Simulation summary

## NdBiTe (P4/nmm), (110) surface
r2SCAN+rVV10 results
surface energy σ: 0.72 J/m²

## ScHfB4 (C2/m), (001) surface
PBEsol results
surface energy σ: 2.85 J/m²

## Ba2Pd (Fd-3m), (331) surface
r2SCAN results
surface energy σ: 0.43 J/m²

## Sc2Zr2GeO6(BO3)2 (C2), (130) surface
r2SCAN results
surface energy σ: 1.21 J/m²

## Cs2Au (I4/mmm), (001) surface
r2SCAN+rVV10 results
surface energy σ: 0.16 J/m²

## Ni2Al3Si (P-4m2), (112) surface, treated as non-magnetic
r2SCAN results
surface energy σ: 1.70 J/m²

## LaInBi2 (P21/m), (001) surface
r2SCAN results
surface energy σ: 0.64 J/m²

## mercury sulfide (Pnma), (100) surface
r2SCAN+D4 results
surface energy σ: 0.23 J/m²

## germanium nitride (I-43d), (310) surface
r2SCAN results
surface energy σ: 2.31 J/m²

## La2Mg (I4/mmm), (103) surface
r2SCAN results
surface energy σ: 0.79 J/m²

## BaGa2Si4 (Fddd), (031) surface
r2SCAN results
surface energy σ: 0.83 J/m²

## PbYBiZrO6 (Pc), (010) surface
r2SCAN+rVV10 results
surface energy σ: 1.13 J/m²

## Cu2MgIn2S5 (Cm), (312) surface
r2SCAN results
surface energy σ: 0.56 J/m²

## Na2BiInSe4 (P2/c), (001) surface
r2SCAN results
surface energy σ: 0.32 J/m²

## Ti2Co4BeSi (I41/amd), (103) surface
r2SCAN results
surface energy σ: 2.71 J/m²

## Zn2Sn2AsP3 (C2), (31-1) surface
r2SCAN results
remark: may be polar
surface energy σ: 0.90 J/m²